Calculated properties

Formula; Space group; Case; Method; Remark; Substitution energy [eV]
Zn2Ag2CaBa; C2/m; substitutional strontium on the calcium site (Sr_Ca), on 1 of 4 sublattice sites; r²SCAN+SOC; doubtful: it includes the strain energy of another functional's geometry; 0.3
In5P2AsSb2; F222; substitutional iron on the indium site (Fe_In) (next to 4 Sb), on 1 of 15 sublattice sites; r²SCAN; -; 1.4
GeSiO4; Pmmm; substitutional fluorine on the oxygen site (F_O) (next to 3 Ge), on 1 of 32 sublattice sites; GGA-PBEsol; -; 2.3
BiSn3Ag4Ba2; P-4m2; substitutional antimony on the tin site (Sb_Sn) (4-fold site), on 1 of 12 sublattice sites; PET-MAD-S 1.6 (machine-learned potential); -; -0.2
A15 AlMo3; Pm-3n; substitutional tungsten on the aluminum site (W_Al), on 1 of 8 sublattice sites; optB88-vdW; doubtful: it includes the strain energy of another functional's geometry; 1.6
Al12Mo; Im-3; substitutional beryllium on the aluminum site (Be_Al), on 1 of 48 sublattice sites; SevenNet-0 (machine-learned potential); -; 0.6
Y5Si3; P63/mcm; Sn substituting for Si, 1 in 12; r²SCAN+SOC; doubtful: it includes the strain energy of another functional's geometry; 0.0
CoSc2As; Amm2; substitutional zinc on the arsenic site (Zn_As), on 1 of 6 sublattice sites; r²SCAN+rVV10; -; 2.6
La4MgN; P-1; substitutional carbon on the nitrogen site (C_N), on 1 of 6 sublattice sites; HSE; doubtful: it includes the strain energy of another functional's geometry; 2.3
AlCoFe2; Pmmm; substitutional silicon on the aluminum site (Si_Al), on 1 of 8 sublattice sites; GGA-PBEsol; -; -0.7
Ge3Bi2Te6; Cm; substitutional selenium on the tellurium site (Se_Te) (site 4 of 6), on 1 of 18 sublattice sites; LDA; doubtful: it includes the strain energy of another functional's geometry; -0.3
V2O5; P-1; substitutional rhenium on the vanadium site (Re_V) (5-fold site), on 1 of 8 sublattice sites; GAM; doubtful: it includes the strain energy of another functional's geometry; 2.7